Within r2SCAN, La substituting for U in UReB3 in P63/mmc (1 in 6) is found to have a substitution energy of 1.54 eV. Ti(Sn) in stannite SnZnCu₂S₄ (site fraction 1/5) was studied in PET-OMat-S (machine-learned potential), where its substitution energy equals -2.26 eV. Sb(Sn) in SnGeSe₃ in P3̄1m (site fraction 1/6) was studied in MACE-MPA-0 (machine-learned potential) (remark: doubtful: it includes the strain energy of another functional's geometry), where its substitution energy equals 0.26 eV. N substituting for Se in rock-salt SnSe in Fm-3m (1 in 16) was studied in SOGGA (remark: doubtful), where its substitution energy equals 2.16 eV. Within HSE06, Cl(N) (site 2 of 3) in Zr₄Hf₃N₇ in R3 (site fraction 1/14) (remark: doubtful) is found to have a substitution energy of 4.53 eV. Within mBEEF, Na(Zn) in rock salt ZnO (site fraction 1/27) (remark: doubtful: it includes the strain energy of another functional's geometry) is found to have a substitution energy of 0.45 eV. Ni(Fe) in PtFe₃Hf₂ in P6₃/mmc (site fraction 1/18) was studied in PBEsol (remark: doubtful), where its substitution energy equals -0.01 eV. Within r2SCAN+rVV10, Zn(Si) (9-fold site) in Ta₅Si₃ in Fmmm (site fraction 1/12) (remark: doubtful) is found to have a substitution energy of 1.12 eV. Ca(La) in InAuLaSr in F4̄3m (site fraction 1/8) was studied in PET-OMat-S (machine-learned potential), where its substitution energy equals 0.21 eV. Ta(Zr) in IrTi₃Zr₂ in R3̄m (site fraction 1/8) was studied in HSE06, where its substitution energy equals 0.19 eV. Within rVV10, Te(As) (site 1 of 2) in Ga₅As₃Se₃ in Pmm2 (site fraction 1/12) (remark: doubtful) is found to have a substitution energy of 0.87 eV. Be(Si) in Fe₅B₂Si in I4/mcm (site fraction 1/4) was studied in MACE-MPA-0 (machine-learned potential), where its substitution energy equals 0.66 eV. Hg(Zn) (next to 2 Zn) in GaZn₃Sr₃ in P1̄ (site fraction 1/12) was studied in r2SCAN, where its substitution energy equals -0.67 eV. Ca(Ba) in AuSrBa₂ in P4/mmm (site fraction 1/16) was studied in HSE06, where its substitution energy equals 0.12 eV. Pt(Rh) in ZnCo₂RhSc₄ in R3̄m (site fraction 1/4) was studied in PBEsol, where its substitution energy equals -0.55 eV. Within AM05, vanadium replacing Cr in Cr₂MnSrO₈ in P3̄ (site fraction 1/6) (remark: not the ground state; doubtful: it includes the strain energy of another functional's geometry) is found to have a substitution energy of -1.60 eV. Within r2SCAN-L, Mo substituting for Ti in TiV5Pd2 in P-4m2 (1 in 4) (remark: doubtful: it includes the strain energy of another functional's geometry) is found to have a substitution energy of 0.68 eV. Zr substituting for Ta (site 3 of 3) in Ta3WO6 in R3 (1 in 12) was studied in HSE06 (remark: doubtful: the cells may differ in a second way, such as a distortion that only some of them made, so their differences needn't come from the stated change), where its substitution energy equals -3.23 eV. Within r2SCAN, Ce(La) in ZnLa₂BaS₅ in I4/mcm (site fraction 1/8) is found to have a substitution energy of 0.27 eV. Within rev-vdW-DF2, Si(Ga) (site 2 of 8) in Ga₈PAs₇ in Cm (site fraction 1/16) (remark: doubtful: it includes the strain energy of another functional's geometry) is found to have a substitution energy of 1.15 eV. Within SevenNet-l3i5+D3(BJ) (machine-learned potential), Br(S) in CuAu-ordered InCuS₂ in P4̄m2 (site fraction 1/16) is found to have a substitution energy of 0.63 eV. Within PBEsol, Zn(Al) (next to 3 Ag and 9 Al) in Al₂CuAg in P3m1 (site fraction 1/18) is found to have a substitution energy of 0.06 eV. Within SOGGA, Nb(In) in InN in F4̄3m (site fraction 1/16) is found to have a substitution energy of -1.53 eV. Within HSE06, P(Se) in Ag₂BeGeSe₄ in I4̄ (site fraction 1/16) (remark: doubtful: it includes the strain energy of another functional's geometry) is found to have a substitution energy of 1.79 eV. Ni(Mn) (next to 4 Al and 8 Mn) in AlFeMn₂ in P4mm (site fraction 1/16) was studied in r2SCAN+rVV10 (remark: doubtful: it includes the strain energy of another functional's geometry), where its substitution energy equals -0.48 eV. Within r2SCAN+D3(BJ)-ATM, Se(S) (site 5 of 8) in Zn₅Hg₂CdS₈ in P3m1 (site fraction 1/24) is found to have a substitution energy of 0.33 eV. Within GAM, Cr(Rh) in B2 InRh (site fraction 1/16) is found to have a substitution energy of 1.43 eV. Within PBEsol, Cr substituting for Si in MgSiO3 post-perovskite in Cmcm (1 in 12) is found to have a substitution energy of 2.62 eV. Within r2SCAN, Bi substituting for Sb (site 1 of 2) in Zn2Sn2AsSb3 in C2 (1 in 12) is found to have a substitution energy of 0.33 eV. Zn(In) in InPd₃ in Pmmn (site fraction 1/8) was studied in PET-MAD-S 1.6 (machine-learned potential), where its substitution energy equals 0.62 eV. P(C) in Al₄CO₄ in Cmc2₁ (site fraction 1/6) was studied in LDA (remark: doubtful: it includes the strain energy of another functional's geometry), where its substitution energy equals 2.31 eV. Pb(Sn) (site 2 of 2) in Sn₄MgTe₅ in C2/m (site fraction 1/12) was studied in PBEsol, where its substitution energy equals -0.16 eV.